Simulation summary

wurtzite AlN, (Hf_Al + Ti_Al) complex, charge +1, spin 1/2, about Cs symmetry, nucleus: N with 3 Al at 1.88 to 1.93 Å, 1 Ti at 2.04 Å and 1 Hf at 2.90 Å, 2.04 Å from the atom with the most spin / HSE / smallest-magnitude principal value of the ¹⁴N hyperfine tensor: 1.36 MHz / principal component of A(¹⁴N) with the second-largest magnitude: -4.22 MHz / principal ¹⁴N hyperfine coupling constant of largest magnitude: -4.45 MHz / core polarisation term of the ¹⁴N isotropic HFCC: -0.95 MHz